Simulation summary

We ran PBEsol on HSE06 geometries on the N_O–Al_In center in c-In₂O₃ (charge +2, spin 1/2, on the In site with 6 O at a mean 2.19 Å, about C1 symmetry, nucleus: In with 6 O at 2.13 to 2.36 Å, 3.34 Å from the atom with the most spin) and found that its indium-115 quadrupole coupling constant eQV_zz/h is 190 MHz and its site spin magnetisation (Voronoi-cell integration) is 0.013 electrons.